First-principles data

At the LAK on r2SCAN geometries level, a Zn atom (neighbours O at 1.87, 1.92 and 1.97 Å; nearest metal Ga at 2.90 Å; 2.08 Å from the defect) at an O vacancy (charge +1; the missing O was bonded to 1 Ga and 2 Zn; nearest metals Ga at 1.8 Å, Zn at 2.1 Å, Zn at 2.2 Å, Ga at 2.9 Å and Ga at 3.3 Å) in amorphous Ga-Zn-O with Ga:Zn = 1:1 (remark: a learned potential made the glass; this form is never the stable one in HSE06) shows a s contribution to the local spin moment in the PAW sphere of 0.039 electrons, a p contribution to the atom's net spin in its projector augmented-wave (PAW) sphere of 0.044 electrons and a nd↑ − nd↓ in the atom's PAW sphere of 0.008 electrons.
According to ωB97M-V without VV10//ωB97X-D3(BJ), gaseous TiCl3(NSi2H6) (name: trichloro(disilylamido)titanium) has an electric dipole moment of 2.36 D.
At the r²SCAN level, a freestanding 1.31-nm-thick (100)-oriented thin film of cobalt monosilicide [P2_13, No. 198] (24 atomic planes, Co/Si-terminated top and bottom, each cut 0.87 Å above the next Co/Si plane, 300 K, J ∥ higher-σ in-plane <100> axis, site-projected within atomic spheres) (remark: magnetic here, unlike the bulk, perhaps spuriously; functionals differ widely on its moments) shows a fraction of the ballistic conductance carried by layer 1 from the top (Co) of 6.7 %, a fraction of the ballistic conductance carried by layer 2 from the top (Si) of 1.1 %, a fraction of the ballistic conductance carried by layer 3 from the top (Si) of 1.3 %, a fraction of the ballistic conductance carried by layer 4 from the top (Co) of 10.9 %, a fraction of the ballistic conductance carried by layer 5 from the top (Co) of 7.5 % and a fraction of the ballistic conductance carried by layer 6 from the top (Si) of 0.4 %.
At the transition-state theory on HSE06-D3(BJ)//r2SCAN+rVV10 level, the reaction O-H* + MoOCl4 → O-MoCl4(OH)* on amorphous SiO2 with a methylated surface, used as a model of SiOCH, having 2.8 Si-CH3 and 1.4 OH per square nanometer (supercell area 1.45 nm², p_gas = 10 Pa) (remark: r2SCAN+rVV10 missed its lab check on sticking probabilities; one patch of a glass that a learned potential made; the slab may have a lower form; with estimated vibrations) shows a log k (base 10, k in s⁻¹) for the surface reaction from the adsorbed state at 250 °C of -1.2.
According to r2SCAN on r2SCAN+rVV10 geometries, the reaction Si-O + H2O → Si-OH + H-O of one molecule with one Si-O bond in F-doped silicon oxide (SiOF) with 7 at.% F (amorphous Si36F8O68 model) (scission of a representative 1.63 Å bond, with 4 O around the attacked silicon and 2 Si subtending 130° at the leaving oxygen) (remark: not checked against measurements; the glass is a bond-switching model) has an energy of the unreacted molecule adjacent to the bond vs. the isolated molecule and guest-free glass of 0.45 eV.
According to RPBE//r2SCAN+rVV10, the etch step (*Si)(*SiH)2SiH + HF(g) + HF(g) → (*Si)(*SiH)2SiF + HF(g) + H2(g) (HF replacing H, with a second HF as the proton's relay) on H-terminated Si(110) (one H per surface Si atom) (1.25 nm² surface cell) (remark: r2SCAN+rVV10 missed its lab check on barriers) has an Ea (from the adsorbed state) of 1.41 eV, a ΔETS vs. isolated reactants of 1.26 eV and a reverse barrier from the adsorbed products of 2.19 eV.
At the rev-vdW-DF2 level, the reaction NiO(acac)* → NiO* + acac* on Ni(111) (acac: acetylacetonate) (remark: the saddle has no imaginary mode on a rigid slab; DFT didn't follow the whole path) shows a dTS(Ni-O), breaking bond of 2.77 Å, a total net Bader charge of the adsorbed species in the TS geometry of -1.49 e and a zero-point energy correction to the forward activation energy of -0.03 eV.
According to PBE0-D3(BJ)//ωB97X-D3(BJ), gaseous Ru(CO)(N2)⁺ (quartet, cation of: carbonyl(dinitrogen)ruthenium) has an electronic energy of the S = 1/2 state relative to the S = 3/2 state of 0.23 eV.
At the r2SCAN+rVV10//rev-vdW-DF2 level, the reaction Co(CH2CCH2)(CO)3* → Co(CH2CCH2)(CO)2* + CO* on Co(0001) (remark: this method puts whole depositions too far uphill; its magnetic state may differ from rev-vdW-DF2's) shows a ΔrE for separately adsorbed species of 0.06 eV.
According to r2SCAN+rVV10, a surface Si atom (bonded to 4 Ni and Si, and to Cl of the adsorbate; 0.1 Å above the adsorbate-free surface's top heavy atom) beside reacted WOCl4 (split into Cl3OW (on Ni and Si) and Cl (on Si)) on bare NiSi(010), in the setting Pnma, whose b is the shortest axis (coverage 0.89 per nm²) (remark: the thin slab distorts; the surface is metastable, as it has a lower form; other products may be lower) has a length of the shortest silicon–nickel bond of 2.26 Å, a length of the longest silicon–nickel bond of 2.43 Å, a silicon–silicon bond length of 2.54 Å and a surface–adsorbate Si–Cl bond length of 2.09 Å.
According to DD-PBE0, O interstitial in amorphous In-Ga-Zn-O (In:Ga:Zn = 1:2:1) (at a site where it rests at charge 0 as a peroxide ion, with O bonded to Ga at 1.91 Å, Zn at 1.94 Å, and O bonded to Ga at 1.87 Å) (remark: a learned potential made the glass; not checked against measurements, and a related check on crystals missed; a single hole may be bound too weakly; one site in one model) has an effective electron–electron correlation energy U of -0.49 eV.
According to DD-PBE0, an interstitial O2 molecule in a-GaZnO with Ga:Zn = 2:1 (site adjoining a void, optimized at q = 0 to O2 of spin multiplicity 3, one O with a 2.34 Å bond to Zn, the other with no M–O bond) (remark: a learned potential made the glass; not checked against measurements, and a related check on crystals missed; one site in one model; includes a lasting rearrangement of the glass) has an effective electron–electron correlation energy U of 0.57 eV.